Calculated properties

BiSbSTe$_{2}$ [R3m, rhombohedral]
functional: LDA
elastic constant C33: 67.01 GPa
elastic constant C44: 45.04 GPa
Poisson's ratio (Hill average): 0.260

Hg$_{2}$Cd$_{2}$S$_{3}$Se [P3m1, trigonal]
functional: PBEsol
lowest optical phonon at the zone centre (negative if imaginary): 22.55 cm⁻¹

ordered In$_{0.5}$Ga$_{0.5}$As [R-3m, rhombohedral]
functional: vdW-DF-cx
calculated band gap: 0.00 eV
observed: In0.5Ga0.5As (alloy, F-43m): band gap = 0.75 eV

Zr3Si [P42/n]
functional: MACE-MPA-0 (machine-learned potential)
volume: 20.5 Å³ per atom

SrCdF$_{4}$ [P4/mmm, tetragonal]
functional: LDA
mean electron mass: 0.48 electron masses

WMoC [I-4m2, tetragonal], uniaxial strain ε = -1.6% along [110]
functional: PBEsol
lattice constant a: 4.252 Å
lattice constant c: 8.017 Å
density: 13.38 g/cm³
mean distance to the nearest neighbour: 2.074 Å
shortest distance from W to its first shell of neighbours: 2.057 Å
longest distance from W to its first shell of neighbours: 2.126 Å

Y2GeHfO7 [Cm]
functional: PBE
energy of formation: -3.03 eV per atom

K$_{3}$NbO$_{8}$ [I-42m, tetragonal]
functional: MACE-MPA-0 (machine-learned potential)
volume: 16.3 Å³ per atom

ordered Sr$_{0.5}$Ca$_{0.5}$O [R-3m, rhombohedral]
functional: LDA
shear modulus (Hill average): 76.08 GPa
Young's modulus (Hill average): 187.9 GPa
elastic constant C11: 212.8 GPa
elastic constant C12: 66.57 GPa
elastic constant C13: 72.45 GPa

IrCo$_{3}$Si$_{4}$ [R3, rhombohedral]
functional: LDA
energy of formation: -0.71 eV per atom

Y$_{2}$CoAl$_{8}$ [P4/mmm, tetragonal], using the Y$_{2}$CoGa$_{8}$ cell parameters
functional: PBE
density of states within about 0.4 eV of the Fermi level: 0.333 states/eV per atom

Sc$_{5}$InN$_{6}$ [P2/m, monoclinic]
functional: PW91
hole mass (harmonic mean over directions): 0.452 m_e